PBE gives tetragonal Zn$_4$GeSiO$_8$ (space group I$\bar{4}$, tetragonal) (remark: doubtful: it includes the strain energy of another functional's geometry) an E$_{form}$ of -1.7 eV/atom.
LAK predicts that orthorhombic Pb$_4$SnSeTe$_4$ (space group Imm2, orthorhombic) (remark: doubtful: it includes the strain energy of another functional's geometry) has an E$_{form}$ of -0.4 eV/atom.
LDA gives orthorhombic Sn$_3$Si$_3$C$_2$Ge$_4$ (space group Pmm2, orthorhombic) (remark: doubtful: it includes the strain energy of another functional's geometry) an E$_{form}$ of 0.4 eV/atom.
PBEsol gives tetragonal Ti$_4$CAs (space group I$\bar{4}$m2, tetragonal) an E$_{form}$ of -0.3 eV/atom.
PBE predicts that rhombohedral Zn$_2$ZrTiO$_6$ (space group R$\bar{3}$, rhombohedral) (ordered R$\bar{3}$ structure with 100% unlike-atom pairs) has an E$_{form}$ of -2.5 eV/atom.
RPBE predicts that wurtzite GaP has an E$_{form}$ of -0.4 eV/atom. When GaP (F-43m) is measured, the formation enthalpy is -24 kcal/mol (298 K).
LDA gives trigonal CdMn$_2$SnO$_6$ (space group P$\bar{3}$m1, trigonal) (remark: doubtful: it includes the strain energy of another functional's geometry) an E$_{form}$ of -1.6 eV/atom.
PBE+D3(BJ) predicts that hexagonal Ga$_2$SeS (space group P$\bar{6}$m2, hexagonal) has an E$_{form}$ of -0.6 eV/atom.
PBE predicts that tetragonal Tb$_2$FeIr$_5$B$_2$ (space group P4/mbm, tetragonal) has an E$_{form}$ of -0.6 eV/atom.
MACE-MPA-0+D3(BJ) (machine-learned potential) gives triclinic LiBH$_8$O$_7$ (space group P$\bar{1}$, triclinic) an E$_{form}$ of -1.4 eV/atom.
LDA predicts that tetragonal LaTaO$_4$ (space group P$\bar{4}$m2, tetragonal) has an E$_{form}$ of -3.3 eV/atom.
PET-OMat-S+D3(BJ) (machine-learned potential) gives InGa4AlP6 (space group R3) an E$_{form}$ of -0.4 eV/atom.